{"compound": "AlIr", "space_group": "Pm3̄m", "system": "randomly distributed N interstitials, 2.8 per 100 lattice sites, begun on the site that a DFT search chose", "method": "r2SCAN on PBEsol geometries", "remark": "the interstitials may not be on their most stable site; many interstitials left their starting site", "change in energy per interstitial (if begun instead on the site that a learned potential chose) [eV]": 0.04}
{"compound": "Si₂Ti", "space_group": "Cmcm", "system": "randomly distributed O interstitials, 12.1 per 100 lattice sites", "method": "LDA on PBEsol geometries", "remark": "the interstitials may not be on their most stable site; a cell changed shape, which a film might not allow", "change in energy per interstitial (if begun instead on the site that a later DFT search found) [eV]": 0.06}
{"compound": "Al₃Sc", "space_group": "Pm3̄m", "system": "randomly distributed H interstitials, 12.0 per 100 lattice sites, begun on the site that a learned potential chose", "method": "LDA on PBEsol geometries", "remark": "the interstitials may not be on their most stable site", "change in energy per interstitial (if begun instead on the site that a DFT search chose) [eV]": -0.03}